DFT results

Crystal	Space group	System	Functional	Result
Cd3Ga2Te2O12	I41/acd, No. 142	-	r2SCAN meta-GGA	bulk modulus B_0 99 GPa
Sc4C2SBr	P-6m2, No. 187	-	r2SCAN meta-GGA	volumetric mass density 4.05 g/cm^3; energy relative to competing phases 9 meV atom⁻¹; cohesive energy 5.83 eV/atom; N(E_F) 0.36 per eV per atom
Li2GdSiN3	C2/m	-	r2SCAN meta-GGA	net magnetization 0.00 Bohr magnetons per atom
infinite-layer SrFeO2	P4/mmm, No. 123	-	r2SCAN+U	net magnetization 0.00 Bohr magnetons per atom
Ca4Sb2Te	I-42d	(001) surface	r2SCAN+rVV10	surface energy σ 0.81 J/m2
BaGeN2	Cmce, No. 64	-	DFT (PBEsol)	V/N 16.2 Å3/atom
KLiBa2Th4CO3F12	Cmmm, No. 65	-	r2SCAN+rVV10	volumetric mass density 7.13 g/cm^3; energy relative to competing phases -13 meV atom⁻¹; cohesive energy 6.34 eV/atom
CaCdMn11Al7Si11O44(AsO4)	P1, No. 1	-	r2SCAN+U	formation energy per atom -2.81 eV/atom